Within GAM, Ba₂Bi₅As in Cm (remark: doubtful: it includes the strain energy of another functional's geometry) is found to have a mixing energy relative to BaAs₃ and BaBi₃ in the C2/m structure of 38.81 meV/atom.